First-principles data

compound  case  functional  remark  change in work function on coating (the step in the vacuum level, with no band bending) [eV]
bare β-Ga2O3(010)  ordered monolayer of the carboxylic acid C13H26O2 (R-COOH → RCOO* + H*, R = dodecyl, H* on a surface anion), 2.91 molecules per nm², 2 per cell  r2SCAN+rVV10 on rev-vdW-DF2 geometries  this kind of calculation missed its lab check; such changes were mostly too negative  -1.51